## a-GaZnO (Ga:Zn = 1:2), Zn atom (bonded to 4 O; 2.20 Å from the defect) at an O vacancy (charge +2; the missing O was bonded to 4 Zn; nearest metals Zn at 2.2 Å, Zn at 2.6 Å, Zn at 2.8 Å, Ga at 3.1 Å and Zn at 3.3 Å)
LAK on r²SCAN geometries results
remark: such values missed their lab check; a learned potential made the glass; includes a lasting rearrangement of the glass
quadrupole coupling C_Q of ⁶⁷Zn: -21.4 MHz

## a-GaZnO (Ga:Zn = 1:1), Zn atom (bonded to 4 O; to 5 O without the defect; 3.02 Å from the defect) at an O vacancy holding one H (charge -1; as H on metal; the missing O was bonded to 2 Ga and 1 Zn; nearest metals Ga at 1.9 Å, Zn at 2.1 Å, Ga at 2.6 Å, Zn at 3.0 Å and Zn at 3.1 Å)
HSE06 on r²SCAN geometries results
remark: such values missed their lab check; a learned potential made the glass; metals trap two of the electrons
quadrupole coupling C_Q of ⁶⁷Zn: 35.6 MHz

## non-crystalline In–Ga–Zn oxide with [In]:[Ga]:[Zn] = 1:3:6, Zn atom (bonded to 4 O; 3.52 Å from the defect) at an O vacancy (charge +2; the missing O was bonded to 1 Ga and 3 Zn; nearest metals Zn at 2.0 Å, Zn at 2.1 Å, Zn at 2.1 Å, Ga at 2.5 Å and Zn at 3.2 Å)
LAK on r²SCAN geometries results
remark: such values missed their lab check; a learned potential made the glass
quadrupole coupling C_Q of ⁶⁷Zn: 18.0 MHz

## non-crystalline In–Ga–Zn oxide with [In]:[Ga]:[Zn] = 1:1:4, Zn atom (neighbours O at 1.92, 2.00 and 2.12 Å; H at 1.63 Å; nearest metal Ga at 2.93 Å; 1.64 Å from the defect) at an O vacancy with one H 3.8 Å away (charge -1; as H on metal; the missing O was bonded to 1 In, 1 Ga and 2 Zn; the metals nearest to the vacant site are Zn at 1.6 Å, In at 1.6 Å, Zn at 2.1 Å, Zn at 2.4 Å and Ga at 2.9 Å)
HSE06 on r²SCAN geometries results
remark: such values missed their lab check; a learned potential made the glass; it may ionize in a larger cell; metals trap two of the electrons, and in HSE06 such forms are almost never as stable as charge +1; the sign means little, as η is near 1
quadrupole coupling C_Q of ⁶⁷Zn: 24.5 MHz
field-gradient asymmetry η: 0.91

## a-InGaZnO4 (cooling rate 3 K/ps), Zn atom (bonded to 4 O; 2.18 Å from the defect) at an O vacancy (charge 0; the missing O was bonded to 2 In and 2 Zn; nearest metals In at 1.9 Å, In at 1.9 Å, Zn at 2.2 Å, Zn at 2.3 Å and Ga at 3.4 Å)
r2SCAN results
remark: such values missed their lab check; a learned potential made the glass
quadrupole coupling C_Q of ⁶⁷Zn: -25.1 MHz
field-gradient asymmetry η: 0.54

## non-crystalline In–Ga–Zn oxide with [In]:[Ga]:[Zn] = 1:3:2, Zn atom (bonded to 3 O; 3.31 Å from the defect) at an O vacancy holding one H (charge +1; as H on metal; the missing O was bonded to 2 In, 1 Ga and 1 Zn; nearest metals In at 2.0 Å, Zn at 2.1 Å, In at 2.4 Å, Ga at 3.0 Å and Ga at 3.3 Å)
r2SCAN results
remark: such values missed their lab check; a learned potential made the glass
quadrupole coupling C_Q of ⁶⁷Zn: 47.1 MHz
field-gradient asymmetry η: 0.80

## a-InZnO (In:Zn = 2:1), Zn atom (neighbours O at 1.92, 1.94, 1.96 and 2.09 Å; nearest metal Zn at 2.97 Å; 2.47 Å from the defect) at interstitial H (charge +1; as a hydroxyl; nearest metals Zn at 2.4 Å, Zn at 2.5 Å, Zn at 2.5 Å, In at 2.8 Å and Zn at 2.9 Å)
LAK on r²SCAN geometries results
remark: such values missed their lab check; a learned potential made the glass
quadrupole coupling C_Q of ⁶⁷Zn: 22.9 MHz
field-gradient asymmetry η: 0.40

## amorphous Ga-Zn oxide (Ga:Zn = 2:1), Zn atom (bonded to 4 O at 1.92 to 2.24 Å), defect-free, quenched sample 5
LAK on r²SCAN geometries results
remark: such values missed their lab check; a learned potential made the glass
quadrupole coupling C_Q of ⁶⁷Zn: 39.0 MHz